DFT results

first intermediate in the aqueous cleavage of the Si-Si bond of SiF3-Si(SiH3)2GeH3 (a cluster model of SiGe) by OH⁻, 3 further explicit waters, etchant at 1 mol/L, associative path; at this point: adduct by ωB97M-V/SMD//B3LYP-D4 -> Wiberg bond order (WBO) of the silicon–silicon bond to the leaving group 0.83, partial charge on the central Si from IAO population analysis 1.70 e, IAO charge on the leaving Si -0.24 e, Wiberg bond index (WBI) for the new Si-O bond 0.71
attack of HF2⁻, accompanied by NH4⁺, that cleaves the Al–N bond of Al(OH)2(H2O)-NHAl(OH)2(H2O) (a molecular model of AlN) in water, 3 further explicit waters, etchant at 1 mol/L, its parts already together, a path on which the metal first binds the new group by ωB97M-V/SMD//B3LYP-D4 (remark: this method missed its lab check; the metal has fewer neighbors than in many solids, so may react far more easily than its film; the metal may hold too few waters; ωB97M-V's barriers on metals are below measured ones; forms with a further bridge, which can be much lower, were left out) -> gas-phase electronic energy term in the Gibbs free energy barrier ΔG‡ at 25 °C 68.4 kJ/mol, implicit solvation term in ΔG‡ (25 °C) -20.3 kJ/mol, zero-point energy contribution to the Gibbs free energy of activation at 25 °C -6.2 kJ/mol, thermal enthalpy component of the free energy barrier at 25 °C -1.2 kJ/mol, −TΔS contribution to ΔG‡ at 25 °C 3.0 kJ/mol
TaF5 adsorbed on Si-terminated TaSi2(10-12) precovered with 6.5 I per nm², 1.53 nm² cell by RPBE//rev-vdW-DF2 (remark: the same calculation in rev-vdW-DF2 missed its lab check on clean surfaces; the surface itself rearranges; an adsorbed state may be short-lived; the search may have missed a lower arrangement of the layer) -> energy of adsorption (negative = exothermic) 0.14 eV
monoclinic hafnium(IV) oxide, complex formed by Nb replacing Hf and interstitial N, charge -1, spin 1/2, about C1 symmetry, nucleus: Nb with 7 O at 2.00 to 2.33 Å and 1 N at 2.10 Å, part of the defect and with the most spin by DD-PBE0 on HSE06 geometries (remark: transition-metal guests' couplings missed their lab check; this charge is never the stable one; much of the isotropic part may be the PAW potential's error; the PAW potential put a test molecule's isotropic part far off; the orbital term is left out, and may be large) -> isotropic HFCC of niobium-93 -253 MHz
H-terminated Ge(110) (one H per surface Ge atom), etch step (*Ge)(*GeH)2GeCl + Cl2(g) → (*Ge)(*GeH)GeCl2 + *GeHCl (Cl2 breaking the Ge-Ge chain bond), 1.36 nm² cell by r²SCAN+rVV10 (remark: its k-points omit Γ, so the gap may be too wide) -> calculated thin-slab energy gap before the reaction step, taking surface states into account 2.13 eV
adlayer of atomic Cu on Al/Cu-terminated η2-CuAl(001) (axes b < c < a), 1.23 nm² cell by rev-vdW-DF2 (remark: not checked against measurements) -> average formation energy per adsorbate at a coverage of 0.8 nm⁻², relative to bulk Cu 0.56 eV, average formation energy per adsorbate at a coverage of 8.1 nm⁻², relative to bulk Cu 0.02 eV, average formation energy per adsorbate at a coverage of 20.3 nm⁻², relative to bulk Cu 0.09 eV, average formation energy per adsorbate at a coverage of 23.5 nm⁻², relative to bulk Cu 0.11 eV
amorphous In-Ga mixed oxide with a molar In-to-Ga ratio of 1:5, Ga atom (bonded to 4 O; to 5 O without the defect; 1.99 Å from the defect) at an O vacancy (charge +2; the missing O was bonded to 3 Ga; nearest metals Ga at 1.6 Å, Ga at 2.0 Å, Ga at 2.1 Å, In at 2.9 Å and Ga at 3.6 Å) by HSE06 on r²SCAN geometries (remark: such values missed their lab check; a learned potential made the glass) -> ⁷¹Ga quadrupole coupling constant (C_Q) -27.9 MHz
Si-rich hydrogenated amorphous silicon nitride (a-SiN:H, 13 at.% H, Si52N56H16 supercell), reaction Si-Si + HCl → Si-Cl + H-Si of one molecule with one Si-Si bond, lowest found in a search over such bonds by PBE0-D3(BJ) on r²SCAN+rVV10 geometries (remark: the same calculation in r2SCAN+rVV10 missed its lab check on reaction energies; the glass is a bond-switching model) -> overall reaction energy from the free gas molecule and guest-free glass to the product (negative if downhill) -1.13 eV
clean In2O3(111) surface of the bixbyite phase, ligand transfer O* + CF4 → O-CF3* + F*, which hands F to a top In atom (originally bonded to 5 O), 1.78 nm² cell by r²SCAN+rVV10 (remark: the ligand ends on another atom) -> zero-point energy correction to the reaction energy, from separated reactants to product 0.01 eV
Co(CO)4* → Co(CO)3* + CO* on Si-terminated CoSi2(111) with 2.7 N(CH3)2 nm⁻² preadsorbed, 1.12 nm² cell by harmonic transition-state theory on optB88-vdW//rev-vdW-DF2 (remark: the same calculation in rev-vdW-DF2 missed its lab check on clean surfaces' barriers; may be too fast, as any rise to the separated fragments isn't counted) -> 200 °C forward rate constant, log10(k/s⁻¹) 8.4, 300 °C forward rate constant, log10(k/s⁻¹) 9.2, 400 °C forward rate constant, log10(k/s⁻¹) 9.7, common logarithm of the reaction probability per surface collision from the gas phase at 300 °C, layer blocking not included 0.0
hexagonal germanium(IV) oxide, complex formed by P replacing Ge and Y replacing Ge, charge +1, spin 1/2, about C1 symmetry, nucleus: O with 1 Ge at 1.81 Å and 1 Y at 2.48 Å, with the most spin by DD-PBE0 on HSE06 geometries (remark: a lower, rearranged state exists) -> isotropic hyperfine interaction with the oxygen-17 nucleus -52.3 MHz, A_dip(¹⁷O) (A∥ = A_iso + 2A_dip) -138 MHz, quadrupolar coupling constant χ of oxygen-17 -14.7 MHz, Voronoi spin population of the atom 0.955 electrons
scission of surface-bound CCCH(O)O into surface-bound HCOO and C2 on Ir(100) by harmonic transition-state theory on optB88-vdW//rev-vdW-DF2 (remark: the same calculation in rev-vdW-DF2 missed its lab check on barriers) -> 200 °C forward rate constant, log10(k/s⁻¹) 10.6, 300 °C forward rate constant, log10(k/s⁻¹) 11.2, 400 °C forward rate constant, log10(k/s⁻¹) 11.6, log10 of the reverse rate constant in s⁻¹ at 300 °C, per site at unit coverages 2.2